tetragonal Zn4Cu9Ba in I4/mcm, #140; r²SCAN; r2SCAN resistivity of a square wire of width 8 nm at room temperature 22.9 uOhm cm